PBEsol at r²SCAN's lattice gives the Si–Cd complex (SiIn–CdIn) in cubic indium phosphide (#216) (Cs-symmetric defect, net charge 0) (remark: further local modes may be missing) a ⟨d(Si–P)⟩ (defect Si, 4 neighbors, 64-site cell, 1 k-point) of 2.319 angstrom.